| Crystal | Symmetry | System | experimental value | Theory | Remark | Effective mass of electrons [m₀] |
|---|---|---|---|---|---|---|
| kyanite (Al2SiO5) | P-1 | -1% biaxial strain in the (001) plane | - | r²SCAN | doubtful: a label or description may not fit the structure that was computed | 0.42 |
| CaPb2Ti3O9 | Cmmm | at 4.5 GPa | - | PBEsol | doubtful | 0.61 |
| InGaAl2BAs5 | Cm | - | - | vdW-DF2 | - | 0.10 |
| wurtzite ZnO | P63mc | +2.4% biaxial strain in the (10-10) plane, other dimensions held | unstrained ZnO (hexagonal (C6v), P63mc): electron mass = 0.28 m_e (single crystal) | HSE06 | - | 0.23 |
| ordered Rb0.5K0.5CO | Cmcm | +3% uniaxial strain along [010], other dimensions held | - | LDA | - | 0.64 |
| GaAl5P5As | P3m1 | -3.6% biaxial strain in the (0001) plane, other dimensions held | - | PBEsol | - | 0.31 |
| La3CuZrS7 | P6_3 | +2.4% biaxial strain in the (10-10) plane | - | PBEsol | - | 0.99 |
| C5H5NO3S | P21/c | at 6 GPa | - | TASK | - | 1.69 |
| KHBr2 | I4/mcm | +3% shear strain between [001] and [100] | - | HSE06 | - | 0.35 |
| hexagonal lithium iodate | - | +2% uniaxial strain along [0001], other dimensions held | - | LDA | - | 0.60 |
| cristobalite-type PNO | I2_12_12_1 | - | - | LDA | - | 0.77 |
| C51H33Cl3O4S4 | P1 | at 2 GPa | - | HSE06+D3(BJ) | doubtful: the cell isn't fully relaxed | 4.56 |
| Li3SO4F | P-43m | - | - | r²SCAN | - | 0.70 |
| bismuth dioxide (BiO2) | C2/c | - | - | r²SCAN | - | 0.69 |
| C6H10Cl4N4Pt | P-1 | at 1 GPa | - | r²SCAN+D3(BJ) | - | 2.59 |
| C3H7NO2 | P-1 | - | - | LDA | - | 2.73 |
| K5AuCl4 | C2/m | - | - | r²SCAN | - | 0.85 |
| CaTl2MoWO8 | R3m | - | - | PBEsol | - | 2.03 |
| Cs2LiNF6 | Fm-3m | - | - | EV93 | - | 1.94 |
| CBr4N2S3 | Pna2_1 | at 3 GPa | - | TASK | - | 3.79 |
| PbCdSe2 | P6_3mc | - | - | LDA | - | 0.24 |
| Cd5MgSTe5 | Pmm2 | - | - | GLLB-SC | - | 0.12 |
| scheelite-type lutetium orthovanadate | - | +2.4% uniaxial strain along [100] | - | PBEsol | - | 2.11 |
| ordered MgSe0.125Te0.875 | R3m | - | - | r²SCAN | - | 0.29 |
| NaZn2AlSe4 | I-42m | - | - | vdW-DF | - | 0.15 |
| ordered Mg0.5Hg0.5Te | Pmn2_1 | -0.75% uniaxial strain along [010] | - | PBEsol+D3 | - | 0.08 |
| C8O4Se2 | Pnnm | - | - | HLE17 | doubtful | 3.13 |
| GeSc2S4 | C2/m | on the lattice of GeIn2S4 | - | r²SCAN | - | 0.74 |
| ordered Hf0.5Ti0.5O2 | P4/nmm | - | - | HLE17 | - | 1.75 |
| C8H4N2 | P2_1/c | - | - | r²SCAN+D3(BJ) | - | 2.33 |
| C4H4FN3O | P2_1/c | - | - | SCAN | - | 3.16 |
| Ge2Bi2S5 | - | sheet, on the lattice of Ge2Bi2Se5 | - | PBEsol | doubtful: the gap is so narrow that the bands may be inverted | 0.15 |